Simulation summary

the aqueous reaction H2O + GeF2(OH)(GeH3) → GeH4 + GeF2(OH)2, undissociated molecules at 1 mol/L in pure water, no explicit solvent; LC-ωPBE-D3(BJ)/SMD//B3LYP-D4 (remark: checked against only a few measurements); ΔG_rxn at 25 °C: 13.5 kJ/mol